Computed values

When a surface Al atom (bonded to F and 3 N; 1.7 Å below the adsorbate-free surface's top heavy atom; one of 3 alike) beside intact adsorbed pyridine on AlN(0001), with three F for every four top Al atoms (coverage 1.00 per nm²) is calculated with r²SCAN on r²SCAN+rVV10 geometries (remark: the slab has an unscreened polarization field; a bond of the surface opens), the Bader charge of Al (ground state) is 2.43 e, the Bader charge of Al (with the core hole, counting its charge) is 2.77 e and the range of the initial-state Al 2p3/2 shifts over the like atoms (highest less lowest) is 0.17 eV.
We ran r²SCAN on r²SCAN+rVV10 geometries on a surface Al atom (bonded to 3 O, and to F of the adsorbate; 0.5 Å above the adsorbate-free surface's top heavy atom) beside the adsorbed product of the step WF5* → WF4* + F* (earlier: WF6 dissociates at its bond to F) on clean α-Al2O3(0001) surface (coverage 0.73 per nm²) (remark: the product may have lower forms) and found that its Bader charge of Al (ground state) is 2.50 e and its Bader charge of Al (with the core hole, counting its charge) is 3.02 e.
When the Al_Si-H_i associate in hafnon (HfSiO4) (charge 0, atom: Al with 4 O at 1.70 to 1.80 Å, part of the defect) is calculated with DFT-r2SCAN, the Bader charge of Al (ground state) is 2.46 e.